Computed values

[r2SCAN molecular dynamics] Al2O3, recoil event initiated on the oxygen sublattice, corundum-type, 4-fold Al coordination, 190-atom cell, T = 0 K, single 32.6 eV recoil event along [-0.57 1 -0.43 -0.25], 48° from the vector to a bonded neighbor, aimed to pass 1.1 Å from the O atom 4.5 Å ahead: number of vacant Al sites left = 0.00, number of vacant O sites left = 1, number of atoms left out of place (interstitial, shifted or on another element's site) = 2, number of atoms that took a like atom's site = 0.00, final distance of the struck atom from its site = 4.2 Å